Calculated properties

r2SCAN+rVV10 predicts that AgInTeSe (I212121) has a bulk modulus of 48 GPa.
r2SCAN+rVV10 gives Ga₂Mn₂S₅ (P3̄m1) a bulk modulus of 47 GPa.
r2SCAN predicts that MnPd3Pt4 (C2/m) has a bulk modulus of 217 GPa.
r2SCAN predicts that RuYZn (Imma) has a bulk modulus of 119 GPa.
r2SCAN gives La₄S₅Y (I4/m) a bulk modulus of 87 GPa.
r2SCAN predicts that HfTiZr (P6₃/mmc) has a bulk modulus of 95 GPa.
r2SCAN+rVV10 predicts that BiGa₂Ge (I4̄2d) has a bulk modulus of 53 GPa.
r2SCAN predicts that GaMnS₅Sr₂ (P1) has a bulk modulus of 47 GPa.
r2SCAN+U predicts that O₂₀V₅W₃ (P1̄) has a bulk modulus of 119 GPa.
r2SCAN gives B₂BaO₆Pb (R3̄) a bulk modulus of 96 GPa.
r2SCAN gives MgMn₂Zr₃ (P4/mmm) a bulk modulus of 74 GPa.
r2SCAN gives Ca4Au5Zn3 (Pm) a bulk modulus of 69 GPa.
r2SCAN gives CaCu₃ (R3̄m) a bulk modulus of 85 GPa.
r2SCAN+rVV10 gives Pr3Au3Bi4 (I-43d) a bulk modulus of 77 GPa.
r2SCAN predicts that LaN₃Ni (C2/m) has a bulk modulus of 69 GPa.
r2SCAN predicts that Al₃MnSi₂Y₃ (P6̄2m) has a bulk modulus of 90 GPa.
r2SCAN+rVV10 predicts that HgZnSe2 (Pna21) has a bulk modulus of 60 GPa.
r2SCAN gives Cs₄F₁₀Zn₃ (Cmce) a bulk modulus of 38 GPa.
r2SCAN gives InMgNiRu (F4̄3m) a bulk modulus of 141 GPa.
r2SCAN predicts that Al₂Au₇Mg (I4/mmm) has a bulk modulus of 121 GPa.
r2SCAN gives CuSi3P4 (Fmm2) a bulk modulus of 99 GPa.
r2SCAN predicts that Co₆Ge₄La (P6̄m2) has a bulk modulus of 120 GPa.
r2SCAN gives La₄Ni₃RuSi₄ (P4̄m2) a bulk modulus of 54 GPa.
r2SCAN gives CaAl2GeO6 (R-3) a bulk modulus of 135 GPa.
r2SCAN predicts that AgBaF₆Zn (C2) has a bulk modulus of 56 GPa.
r2SCAN predicts that BaCu5GaP2 (P4/mmm) has a bulk modulus of 85 GPa.
r2SCAN+rVV10 gives CsPS₄Sn (Pnma) a bulk modulus of 20 GPa.
r2SCAN gives Sc5As4P (I4/m) a bulk modulus of 94 GPa.
r2SCAN gives Ca₂Pd₅Zn₄ (Fmmm) a bulk modulus of 88 GPa.
r2SCAN+rVV10 gives K₂S₇Sb₄ (C2/c) a bulk modulus of 23 GPa.
r2SCAN+rVV10 predicts that Bi₂InTe₄ (R3̄m) has a bulk modulus of 33 GPa.
r2SCAN predicts that In₃Mg₂Y (Cmmm) has a bulk modulus of 55 GPa.